Computed values

clean AlN(10-10) slab, surface Al atom (bonded to 3 N, and to N of the adsorbate; 0.1 Å above the adsorbate-free surface's top heavy atom; one of 2 alike) beside intact adsorbed Hf(NMe2)4, 0.59 nm⁻² coverage; r²SCAN+rVV10 (remark: partly dissociated, with a bond stretched by over 18%); minimum Al–N bond length: 1.80 Å; maximum bond distance r_max(Al–N): 1.90 Å; Al(surface)-N(adsorbate) bond distance: 1.97 Å
reaction CH3CH2OH* + O* → CH3CH2O* + OH* on Ru(0001) precovered with 9.8 O per nm², supercell area of 1.02 nm²; RPBE//rev-vdW-DF2; activation barrier for the back reaction starting from separately adsorbed products: 0.11 eV; ΔETS relative to the clean surface (gas-phase reference for both): 0.63 eV